DFT results

compound & symmetry & system & functional & remark & result & observed \\
\hline
RuHCl6 & C2/m, No. 12 & pressure: 2 GPa & HSE & - & magnetic moment 0.0 μB/atom & - \\
Sr4N2BrI & R-3m & - & r2SCAN+SOC & - & volume 26 Å³/atom & - \\
Ba2CdO3 & Immm, No. 71 & - & r²SCAN & - & volume 18 Å³/atom & - \\
ordered GaAs0.8Sb0.2 & I-4m2, No. 119 & - & PET-OMat-S (machine-learned potential) & without LO-TO splitting & highest zone-center phonon 255 cm-1 & - \\
ordered In0.5Al0.5Sb & R3m, No. 160 & +1.5% biaxial strain parallel to (0001), zero out-of-plane strain & r²SCAN & - & calculated band gap 0.7 eV & - \\
Pd2AgZn & P4/mmm, No. 123 & - & WC & - & calculated band gap 0.0 eV & - \\
PrScSi & I4/mmm, No. 139 & - & HSE & - & calculated band gap 0.0 eV & - \\
InAl4As3Bi2 & Imm2, No. 44 & - & r²SCAN & - & calculated band gap 0.6 eV & - \\
KRbH2F4 & I422 & at 4 GPa & PBE0 & - & volume 13 Å³/atom & - \\
Ba3CdO4 & Cmmm, No. 65 & - & PBEsol+D3 & - & volume 19 Å³/atom & - \\
Na2YBiO4 & P2/m & - & WC & - & volume 14 Å³/atom & - \\
La2AgAu & R-3m, No. 166 & - & GGA-PBEsol & - & formation energy -0.3 eV/atom & - \\
SiGe2P4 & Fd-3m & - & MACE-MPA-0 (machine-learned potential) & - & shear modulus (Hill average) 20.20 GPa; Young's modulus (Hill average) 56.01 GPa; elastic constant C11 93.30 GPa; elastic constant C12 76.46 GPa; elastic constant C44 35.79 GPa; highest zone-centre vibration of the computed cell 355.9 cm⁻¹ & - \\
Sc2NbPt6Ni3 & C2/m, No. 12 & - & SevenNet-l3i5 (machine-learned potential) & - & shear modulus (Hill average) 62.49 GPa; Young's modulus (Hill average) 169.5 GPa; highest zone-centre vibration of the computed cell 254.4 cm⁻¹; energy of mixing from ScPt2Ni and NbPt2Ni in the P4/mmm structure -32.07 meV/atom; Poisson's ratio (Hill average) 0.356; longitudinal speed of sound in a polycrystal 4.465 km/s & - \\
OsHBr6 & C2/m, No. 12 & pressure: 4 GPa & TPSSh & - & magnetic moment 0.0 μB/atom & - \\
BeSn2ZnTe4 & C2/m & - & r2SCAN+SOC & doubtful: it includes the strain energy of another functional's geometry & formation energy -0.1 eV/atom & - \\
CaCo2SiSb & I4mm & +1.2% biaxial strain in the (001) plane & HSE & without LO-TO splitting & highest zone-center phonon 373 cm-1 & - \\
ordered PbSi0.5Ge0.5C & P3m1, No. 156 & - & rev-vdW-DF2 & - & calculated band gap 0.0 eV & - \\
Mg2CdO3 & P-3m1, No. 164 & - & r²SCAN & - & lowest optical phonon at the zone centre (negative if imaginary) 133.4 cm⁻¹; mean lattice thermal conductivity at 300 K 10.66 W/(m K); lattice thermal conductivity across the c axis at 300 K 11.77 W/(m K); mean lattice thermal conductivity at 300 K with a single isotope of each element 11.02 W/(m K) & - \\
Lu & P63/mmc & +2% biaxial strain in the (11-20) plane & r²SCAN & - & lattice constant a 3.548 Å; lattice constant c 5.560 Å; density 9.735 g/cm³; mean distance to the nearest neighbour 3.443 Å; shortest distance from Lu to its first shell of neighbours 3.443 Å; longest distance from Lu to its first shell of neighbours 3.548 Å & unstrained Lu (P63/mmc): a = 3.505, c = 5.549 Å; unstrained Lu (α, hcp, P63/mmc): density = 9.84 g/cm³ (293 K) \\
Ti2Ru3In & P4/mmm, No. 123 & - & GGA-PBEsol & - & volume 15 Å³/atom & - \\
InPbSb2 & R-3m, No. 166 & - & HISS & - & density of states within about 0.2 eV of the Fermi level 0.463 states/eV per atom; mean Fermi velocity 9.644 10⁵ m/s & - \\
CaMoO4 & P2/c, No. 13 & - & r²SCAN & - & density 4.328 g/cm³; mean distance to the nearest neighbour 1.894 Å; lattice constant a 4.945 Å; lattice constant b 5.572 Å; lattice constant c 5.571 Å; β of the conventional cell 90.01 ° & CaMoO4 (tetragonal 4/m, I41/a): density = 4255 kg/m³ (single crystal) \\
TaAlPt3 & Cmcm, No. 63 & - & GGA-PBEsol & - & lowest optical phonon at the zone centre (negative if imaginary) -37.24 cm⁻¹ & - \\